tetragonal As1 Ba2 La3 S2 Se2 (I4/mmm), (001)-oriented surface by r²SCAN => work function 1.09 eV